Computed values

amorphous In-Ga-Zn oxide (In:Ga:Zn = 1:1:4), In atom (neighbours O at 2.08, 2.13, 2.13, 2.20 and 2.21 Å; nearest metal Zn at 3.03 Å; 3.76 Å from the defect) at interstitial H (charge 0; as H on metal; nearest metals Zn at 1.7 Å, Zn at 1.7 Å, Zn at 3.3 Å, Ga at 3.4 Å and In at 3.5 Å); HSE06 on r2SCAN geometries (remark: a learned potential made the glass; the structure isn't a minimum in HSE06; this form is never the stable one in HSE06); net s spin on the atom (in its PAW sphere) -0.002 electrons; net p spin on the atom (in its PAW sphere) -0.003 electrons; net d spin on the atom (in its PAW sphere) 0.001 electrons
elementary step Ta(NH3)Cl4(ad) → TaCl4(ad) + NH3(ad) on ε-TaN(10-11) terminated by N atoms; rev-vdW-DF2 (remark: this method puts whole depositions too far uphill); reaction energy (each species adsorbed separately) -0.87 eV
single Bi adatom on a free-standing pristine 1H-WSe2 monolayer, as adsorbed, periodic sheet model with 81 atoms; HSE06+rVV10 on r2SCAN+rVV10 geometries; highest filled level relative to the vacuum (on the atom's side) -5.36 eV; lowest empty level relative to the vacuum (on the atom's side) -3.48 eV
a-Al2O3 (7.2 OH/nm²), inhibitor layer of imidazole (bound by imidazole → imidazole*), 1.11 nm² surface unit cell, packing density 0.9 molecules/nm²; r2SCAN+rVV10 (remark: one patch of a glass that a learned potential made; the slab has a lower form); mean length of the N-Al bonds to the surface 2.00 Å; mean Bader charge of a molecule's largest adsorbed fragment 0.02 e; change in the cell's dipole moment from the uninhibited surface (positive if its positive end points outward) 0.80 e Å
the gas-phase reaction AlH2(OtBu) → AlH(OtBu) + H; a collision-limit estimate on PBE0-D3(BJ) (remark: not checked against measurements); log10 of an upper bound on the high-pressure rate constant in s⁻¹ (200 °C) -19.7; log10 of an upper bound on the high-pressure rate constant in s⁻¹ (300 °C) -13.3; log10 of an upper bound on the high-pressure rate constant in s⁻¹ (400 °C) -8.9
4H-SiC, interstitial Mo atom, 4H polytype, charge 0, atom: Si with 4 C at 1.79 to 1.88 Å, 4.0 Å from the defect; PBEsol ΔSCF on r2SCAN geometries (remark: such values missed their lab check; the frozen core may make Si's shifts 10 to 20% too large); core-level Si 2p binding-energy shift (relative to the same site in the perfect crystal) -0.21 eV; core-level Si 2p binding-energy shift (relative to the mean over Si's sites in the perfect crystal) -0.23 eV
Co/Si-terminated CoSi(100) with one Co atom 0.9 Å below the surface replaced by Ta; BEEF-vdW on rescaled rev-vdW-DF2 geometries (remark: the same calculation in rev-vdW-DF2 missed its lab check on pure metals; the clean slab may be magnetic); substitution energy (Ta taken from solid Ta, Co returned to ferromagnetic solid Co) 1.05 eV
CrF3(H2O)2⁻ (aq), square pyramidal, quintet; ωB97M-V/SMD//B3LYP-D4 with 12 explicit outer waters; total intrinsic atomic orbital charge on the outer waters -0.27 e
P substituting for Si at the Σ9 (221)[1-10] symmetric tilt grain boundary in fluorite CoSi2, substituting for Si 2.0 Å from the boundary plane, one solute atom per 1.27 nm²; r²SCAN (remark: not checked against measurements); segregation energy from a substitutional site in bulk CoSi2 (negative if bound) -0.29 eV
(0001) slab of AlN in the wurtzite structure between the MoO2 faces of shorted SrMoO3(001) electrodes, 8 cation planes thick, cubic perovskite SrMoO3 strained to fit the film, single domain; PBEsol with a finer k-mesh on r2SCAN+rVV10 geometries (remark: the same calculation in HSE06 missed its lab check; an electrode reconstructed; an interface reacted; sensitive to spin); electron barrier (interface that the polarization points away from) 3.04 eV; electron barrier (interface that the polarization points toward) 1.86 eV; hole barrier (interface that the polarization points away from) 1.14 eV; hole barrier (interface that the polarization points toward) 2.33 eV
a 2-atom Pt cluster on monolayer MoS2, unreacted with the surface; rev-vdW-DF2 (remark: the same calculation in r2SCAN+rVV10 missed its lab check); energy of the heaped or upright form less the flat-lying form 0.67 eV
the gas-phase reaction SiCl(CH3)3 + Si(O)(OSiH3)3 → SiCl(CH2)(CH3)2 + Si(OH)(OSiH3)3, second reactant: a molecular model of a non-bridging oxygen, which is an Si-O radical; surface modeled: silica; ωB97X-D3(BJ); O-H distance (new bond in the second product) 0.96 Å; O-H Mayer bond order (new bond in the second product) 0.93; Hirshfeld charge on the O at the reaction site in the second product -0.31 e
WC (P-6m2), interstitial Li atom; optB86b-vdW on r2SCAN geometries (remark: not checked against measurements); solution energy (against bulk Li) 2.55 eV
gas-phase reaction HfCp(NMe2)3 + HF → HfF(NMe2)3 + CpH; r2SCAN-D4//PBE0-D3(BJ) (remark: not checked against measurements); reaction enthalpy at 298 K -48.4 kJ/mol
gas-phase dissociative ionization e⁻ + SiCpH → SiH + Cp⁺ + 2 e⁻; B2GP-PLYP-D3(BJ)//ωB97X-D3(BJ) (remark: not checked against measurements); thermochemical threshold energy at 0 K 11.31 eV
SiH4 adsorbed on hydroxylated hexagonal La2O3(0001) with 10.0 OH per nm², molecularly adsorbed at 0.83 per nm²; r2SCAN+rVV10 (remark: not checked against measurements; one of several forms of this termination; the surface is metastable, as it has a lower form); adsorption energy (negative if bound) -0.39 eV
gas-phase dissociative ionization e⁻ + AsCl2(NEt2) → AsCl(NEt2)⁺ + Cl + 2 e⁻; B2GP-PLYP-D3(BJ)//ωB97X-D3(BJ) (remark: not checked against measurements); thermochemical threshold energy at 0 K 9.80 eV
isolated system of one neutral zirconium atom and one neutral platinum atom, lowest state found, E(AB) − E(A) − E(B); scalar-relativistic ωB97M-V (remark: not checked against measurements); interaction energy (0.35 Å apart) 10491.7 eV; interaction energy (0.4 Å apart) 7215.6 eV; interaction energy (0.45 Å apart) 5049.5 eV; interaction energy (0.5 Å apart) 3575.1 eV; interaction energy (0.6 Å apart) 1923.7 eV; interaction energy (0.7 Å apart) 1113.1 eV
aqueous cleavage of the Si-O bond of Si(OH)2-O in the ring Si(OH)2O(Si(OH)2O) (a cluster model of strained SiO2) by H3PO4, explicit solvation by 3 further H2O, 1 mol dm⁻³ etchant, by an associative mechanism; B3LYP-D4/C-PCM (remark: this method missed its lab check); Gibbs energy rise at 25 °C (between the two points that set ωB97M-V's barrier) -6.2 kJ/mol
rock salt VN; optB88-vdW//rev-vdW-DF2 (remark: not checked against measurements; has imaginary modes); harmonic free energy of formation at 200 °C (from solid V and N2 gas at 1 bar) -0.988 eV/atom; harmonic free energy of formation at 300 °C (from solid V and N2 gas at 1 bar) -0.953 eV/atom; harmonic free energy of formation at 400 °C (from solid V and N2 gas at 1 bar) -0.917 eV/atom
gaseous MoBr(CO)4, name: bromotetracarbonylmolybdenum; r2SCAN-D4//ωB97X-D3(BJ) (remark: not checked against measurements; a ground state's spin is unsure); adiabatic ionization energy 8.03 eV
otherwise H-covered Si(001)-2×1, strained by +3.0% in its plane, reaction Cl* + H* → HCl(g) (recombinative desorption) with one atom from each of two neighbouring top atoms that aren't dimerised (SiH-Cl and SiH-H), 2.51 nm² cell; r2SCAN+rVV10; zero-point correction to the activation barrier -0.09 eV; zero-point correction to the reaction energy (to the separated products) -0.07 eV
amorphous In-Ga-Zn oxide (In:Ga:Zn = 1:1:2), O atom (bonded to 1 In and 3 Zn; 2.78 Å from the defect) at interstitial H (charge -1; as H on metal; nearest metals Zn at 1.7 Å, Zn at 1.7 Å, Zn at 2.7 Å, In at 2.9 Å and Zn at 3.0 Å); LAK on r2SCAN geometries (remark: such values missed their lab check; a learned potential made the glass; usually not the lowest form at this charge); quadrupole coupling C_Q of ¹⁷O -2.83 MHz
Al0.25Ga0.75N coherently grown on (0001)-oriented GaN, Ga atom (bonded to 3 N at 1.86 to 1.87 Å; 2.4 Å from the defect's centre; 1.7 Å into the GaN from the interface at the N face (000-1) of GaN) at an N vacancy (charge +3; 0.9 Å into the GaN from the interface at the N face (000-1) of GaN) in a stack; r2SCAN ΔSCF on HSE06 geometries (remark: atoms' shifts narrowly missed their lab check; one small model of the interface; the alloy is an ordered stand-in); core-level Ga 2p binding-energy shift (relative to the same atom without the defect) 1.74 eV